Simulation summary

Crystal & Case & Theory & Remark & Result \\
\hline
substitutional Mn on Si sites at the MoSi₂(110)/TiN(111) interface (tetragonal MoSi₂, Ti-terminated TiN) & areal solute density 1/0.71 nm⁻², commensurate 4:9 surface cells, θ = 0.1°, ε(TiN) = 0.9%, 0.6% & r2SCAN meta-GGA & not checked against measurements; an idealized interface, with no sites tried inside the TiN; the conductor would break within itself first & bulk-to-free-surface segregation energy of a substitutional solute, bulk MoSi₂ to MoSi₂ fracture surface (negative ⇒ segregation favoured) -1.42 eV \\
substitutional B on a Si site at the tetragonal MoSi₂(110)/β-Si₃N₄(0001) coincidence interface & areal solute density 1/0.53 nm⁻², commensurate 3:1 surface cells, θ = 29.9°, ε(Si₃N₄) = 3.1%, 2.8% & r2SCAN meta-GGA & not checked against measurements; an idealized interface, with no sites tried inside the Si3N4; the fracture surfaces are metastable; holds only for this coverage, as the guest rebuilds the face; includes a transfer of charge that parted faces wouldn't have & energy of segregation to the Si₃N₄ free surface created by fracture, from a substitutional site in bulk MoSi₂ (negative if exothermic) -1.77 eV \\